Calculated properties

At the r²SCAN+rVV10 level, La2SbTe [R-3m, no. 166] shows a formation energy of -1.72 eV/atom. At the DFT (r2SCAN) level, Re2CrNiPbBa3O12 [R3m, no. 160] shows a density of 8.44 g/cm3, an E_hull (compound itself excluded from the hull) of 40 meV per atom, a cohesive energy (E_coh) of 5.52 eV/atom and a DOS(EF) of 0.43 per eV per atom. At the hybrid DFT (HSE06) level, Si11As7 [P2/m] shows a calculated E_gap of 1.48 eV. According to DFT (r2SCAN), Sc2Mg4N [P-3m1] (spin-orbit: if heavy) has a ρ(300 K) for 8 nm × 8 nm wire (r2SCAN, SOC-corrected where applicable) of 21.5 micro-ohm cm and a phonon-limited mass resistivity at 300 K of 35.6 μΩ cm g/cm³. According to DFT (r2SCAN), Tm6YS8 [Fm-3m] has a density of 7.12 g/cm3, an E_hull (compound itself excluded from the hull) of 8 meV per atom and a DOS(EF) of 0.28 per eV per atom. According to r²SCAN+rVV10, LuTe [P-6m2, no. 187] has an a-axis plasma frequency of 2.83 eV, an intraband plasma frequency for b-axis polarisation of 2.83 eV, a c-axis plasma frequency of 3.21 eV and a maximum plasma frequency over all directions of 3.21 eV. According to hybrid DFT (HSE06), NiBiO4 [I41md, no. 109] (temperature: 300) (remark: without scattering by spins, k-mesh untested) has a κph at 300 K along the most thermally conductive direction, from the BTE at the HSE06 level of 15.88 W/(m·K), a mean lattice contribution to the thermal conductivity at 300 K with all elements monoisotopic (Boltzmann equation, HSE06) of 10.12 W/(m·K), a HSE06 lattice thermal conductivity in the a direction at 300 K from the phonon BTE of 7.16 W/(m·K), a phononic thermal conductivity κph parallel to the crystallographic b axis at 300 K from the BTE at the HSE06 level of 7.16 W/(m·K) and a phonon thermal conductivity along c at 300 K from Boltzmann transport calculations with the HSE06 hybrid functional of 15.88 W/(m·K). According to r²SCAN+rVV10, InPb5Te4 [I4/mmm, no. 139] has a net magnetic moment μ of 0.00 Bohr magnetons per atom.